Task: estimate the MACE-MPA-0 (machine-learned potential) result for a neutral Ti vacancy in Ti2NbGe2 (P4/mbm) (40-atom cell, from the pure elements).
Answer: E_f 2.79 eV